First-principles data

B20 PtAl (P213) by DFT-PBE (remark: doubtful) -> average DOS within approximately ±0.2 eV of the Fermi level 0.182 states/eV per atom
titanium nitride (TiN), (110) face, 5.9 Å slab by WC -> average DOS within approximately ±0.2 eV of the Fermi level 0.458 states/eV per atom